Computed values

Compound & Space group & Case & Theory & Average electron effective mass [m_e] \\
\hline
Ge3Si3N8 & Pm & +1% uniaxial strain along [001], other dimensions held & rev-vdW-DF2 & 0.37 \\